Simulation summary

Crystal  Symmetry  Theory  Remark  E_mix (ref. LaY5Sb6 and LaY5As6, both C2/m) [meV per atom]
LaY5Sb3As3  Cm, #8  hybrid DFT (HSE06)  doubtful: it includes the strain energy of another functional's geometry  30.87